Simulation summary

Task: estimate the hybrid DFT (HSE06) result for a (010) film of SrCaH4 (about 14 Å thick (on the ordered crystal's own axes)).
Answer: calculated direct band gap 3.504 eV

Task: estimate the HSE06@PBE result for Ga2AlP2As (P3m1).
Answer: calculated direct band gap 1.885 eV